DFT results

r2SCAN+rVV10 gives Zn_Ni in nickel nitride [P6_322, #182] (1 out of 18) a substitution energy of 0.20 eV.
DD-RSH-CAM predicts that Eu_Ga in rocksalt gallium nitride (1 out of 27) (remark: doubtful) has a calculated max. energy gap near E_F of 2.512 eV and a calculated HOMO-LUMO energy gap ΔE_HL of 2.512 eV. When undoped GaN (wurtzite, P63mc) is measured, the band gap is 3.42 eV.
PBEsol+DMFT predicts that Mo2FeKO8 [P-3m1, #164] has a largest screened d-shell local moment in the paramagnetic phase of 4.655 μ_B and a highest instantaneous on-site magnetic moment of the d electrons of 4.690 μ_B.
SCAN+rVV10 predicts that Se2S [C2, #5] has a calculated max. energy gap near E_F of 1.539 eV and a calculated HOMO-LUMO energy gap ΔE_HL of 1.539 eV.
PBEsol predicts that TaSi3Ge4 [P-43m, #215] has a near-Fermi-level density of states (DOS, window half-width ≈ 0.4 eV) of 0.499 states/eV per atom and an E_mix (ref. SiGe and TaGe, both F-43m) of 137.1 meV atom⁻¹.
r2SCAN gives Sn3PtIr2Ru3Ti3 [Imm2, #44] a D_calc of 12.20 g/cm³, a ⟨d_NN⟩ of 2.727 Å, a length of lattice vector a of 4.190 Å, a b of 12.56 Å, a length of lattice vector c of 7.153 Å and an average distance d_avg from Ir to the 12 nearest atoms of 2.816 Å.
PBEsol predicts that the (11-20) surface plane of Zn3CdSe2Te2 [P3m1, #156] (film thickness 10.5 Å) has an ionization potential (IP) of 5.29 eV.
MS-B86bl predicts that Ti_Sb^{×} in Ti4SiC2Sb [P-6m2, #187] (32-atom supercell, elemental reference states) (remark: doubtful: it includes the strain energy of another functional's geometry) has a formation energy E_f of 0.41 eV.